- triclinic InCrSn2Cl8 (space group P-1): r²SCAN+U+rVV10 Cr spin moment magnitude (with SOC) 2.72 Bohr magnetons, total spin magnetic moment with spin-orbit coupling 3.00 μB per formula unit
- tetragonal K2MgCl4 (space group I4/mmm): r²SCAN+rVV10 elastic tensor component C11 53.6 GPa, elastic tensor component C12 11.4 GPa, elastic tensor component C13 15.7 GPa, elastic tensor component C33 53.1 GPa, elastic tensor component C44 8.0 GPa, elastic tensor component C66 14.8 GPa
- tetragonal TiIr4Zn3 (space group I4/mmm): r2SCAN meta-GGA Drude plasma frequency 5.52 eV, root-mean-square Fermi velocity 7.04 ×10⁵ m/s, ρ·λ 11.6 ×10⁻¹⁶ Ω m², lowest free-carrier plasma energy 5.35 eV, largest principal value of ω_p 5.60 eV, ρ × λ (best axis) 11.4 ×10⁻¹⁶ Ω m²
- tetragonal YCoB4 (space group I4/mmm): r2SCAN meta-GGA ρλ figure of merit along the worst transport axis 45.5 ×10⁻¹⁶ Ω m²
- hexagonal BaAg3Se3 (space group P63/m): r²SCAN+rVV10 minimum Ag–Se interatomic distance 2.57 Å, minimum Ba–Se interatomic distance 3.35 Å
- Ca2InAlSe5 (space group Cmc21): r²SCAN+rVV10 compression modulus 46 GPa
- orthorhombic LiAcO2 (space group Cmcm): HSE06 hybrid DFT calculated energy gap 4.0 eV
- tetragonal LaBiCu2O2S2 (space group P4mm): r2SCAN meta-GGA B/G 2.43, longitudinal sound velocity 4.36 km/s, transverse sound velocity 2.25 km/s, Debye sound velocity v_D 2.52 km/s, Debye temp. 294 K, minimum phonon thermal conductivity 0.76 W m⁻¹ K⁻¹